{"formula": "Sc3SiTe2", "sg": "C2/m", "xc": "r2SCAN", "ΔE_f [eV atom⁻¹]": -1.20}
{"formula": "cubic Ni7O8", "sg": "Fm-3m", "case": "double counting: following, bands: r2scan, kelvin: 600, wavelength: 633", "xc": "r2SCAN+DMFT at 600 K with no U on the anions", "R(633 nm) from DMFT [%]": 20, "DMFT absorption coefficient at 633 nm [per μm]": 10.0, "optical absorption edge of the insulator at α = 5 μm⁻¹ from dynamical mean-field theory [eV]": 1.5, "α_sol (200 nm insulator film, DMFT) [%]": 72}
{"formula": "monoclinic Ti4Zn2O", "sg": "C2/m", "xc": "r2SCAN", "site magnetic moment (max.) [μ_B]": 0.42, "magnetic polarization J [T]": 0.00, "Fermi-level spin polarization magnitude [%]": 0.00, "energy gain of the FM state over the most stable alternative spin configuration [meV per magnetic atom]": -12}
{"formula": "La4Nb4W5O27", "sg": "P-3c1", "case": "wavelength: 633, thickness: 10", "xc": "r2SCAN, from the optical spectrum", "plasma frequency of the conduction electrons [eV]": 3.91}
{"formula": "SnBi2Sb2", "sg": "P3m1", "xc": "r2SCAN+rVV10", "ΔE_f [eV atom⁻¹]": 0.02}
{"formula": "PrNi2B2C", "sg": "I4/mmm", "case": "(112) surface, no spin", "xc": "r2SCAN", "workfunction [eV]": 3.67}
{"formula": "tetragonal BeSiP2(211) slab", "sg": "I-42d", "xc": "r2SCAN+rVV10", "surface energy σ [J m-2]": 1.44}
{"formula": "monoclinic LiSr2ScB4O10", "sg": "P2_1/c", "xc": "HSE06, on the structure from r2SCAN", "high-frequency dielectric constant (HSE06)": 2.89}